compound & space group & system & theory & remark & result & experiment \\
\hline
Cs2KSbI6 & Fm-3m, no. 225 & - & r²SCAN & - & m_h* (harmonic average over directions) 3.531 m_0 & - \\
LaScB2O6 & R-3, no. 148 & - & SCAN & doubtful: it includes the strain energy of another functional's geometry & formation energy per atom -3.4 eV/atom & - \\
GaSe & - & sheet & PBE & - & electron affinity (EA) 4.0 eV & - \\
In2Fe2CSe & P4mm, no. 99 & (001) in-plane biaxial strain of -0.8% & PET-OMat-S (machine-learned potential) & - & volume 18 Å3/atom & - \\
GeSi3O8 & C2, no. 5 & (100) plane strained biaxially by -2.4%, remaining dimensions unchanged & HSE06@PBE & - & calculated band-gap energy 6.8 eV & - \\
CdI2-type palladium ditelluride & - & (0001) in-plane biaxial strain of -0.8% & PBEsol & - & out-of-plane strain ε_⊥ for the (0001) orientation 0.915 % & - \\
MnFe3 & R-3m, no. 166 & - & AM05 & doubtful: it includes the strain energy of another functional's geometry & formation energy per atom 0.1 eV/atom & - \\
In4Al4P4Sb3As & R3m, no. 160 & - & LDA & doubtful: the gap is so narrow that the bands may be crossed or inverted & calculated smallest valence-to-conduction band gap at the same k-point 0.143 eV & - \\
Ti4CrC5 & R-3m & -0.5% biaxial strain in the (0001) plane & LAK & - & net magnetic moment μ 0.2 μ_B/atom & - \\
CaPd2Si2 & I4/mmm, no. 139 & in the unit cell of YPd2Si2 & LAK & - & density of states N(E) averaged over approximately E_F ± 0.2 eV 0.520 states/eV per atom & - \\
cubic perovskite lead metastannate & - & - & RPBE & - & electron effective mass m* 0.25 m_0 & - \\
InGaAl2O6 & R3 & at 4 GPa & mBJ & - & calculated smallest valence-to-conduction band gap at the same k-point 5.175 eV & - \\
InGa5P2As4 & Pm, no. 6 & - & PET-OMAD-S (machine-learned potential) & - & Hill-averaged shear modulus G_H 36.05 GPa; VRH-averaged elastic modulus E 91.46 GPa; Poisson's ratio ν_H in the Hill approximation 0.269; Vickers hardness (empirical model) 5.443 GPa; aggregate compressional wave velocity V_P 4.757 km/s; transverse elastic wave velocity in the polycrystal 2.676 km/s & - \\
Hf2ZrTiO8 & C222, no. 21 & - & PBE & doubtful & electron effective mass m* 0.94 m_0 & - \\
WO3 & P4/nmm & -2% biaxial strain in the (001) plane & GW (G0W0 from PBE) & - & calculated band-gap energy 1.2 eV & unstrained WO3 (monoclinic, P21/c): band gap 2.8 eV \\
BaPd2SbBi & Pmm2, no. 25 & (001) in-plane biaxial strain of -1.2% & SevenNet-0 (machine-learned potential) & - & E(ε) − E(0) 1.461 meV atom⁻¹; mean biaxial stress (tension positive) -0.738 GPa & - \\